First-principles data

When Al8AsP3Sb4 (#5) is calculated with vdW-DF3-opt2, the theoretical bandgap is 1.20 eV.
When SnGe3S2Se2 (11-20) (#160) (film 7.8 angstroms in thickness) is calculated with HSEsol, the theoretical bandgap is 1.23 eV.
When ZrGeSSe3 (P1) is calculated with LDA (VWN), the theoretical bandgap is 0.00 eV.
When AgInS2 (100) (#31) (film 6.2 angstroms in thickness) is calculated with DFT-r2SCAN, the theoretical bandgap is 1.61 eV. As measured, bulk AgInS2 (tetragonal chalcopyrite-type) has a band gap of 1.87 eV.